Simulation summary

PtNiCuRu [Pmmm]
functional: HSE06 hybrid DFT
remark: doubtful: the cell and its end members may not have kept one structure
alloy formation enthalpy from the P4/mmm parent compounds PtNiCu₂ and PtNiRu₂: 182.9 meV per atom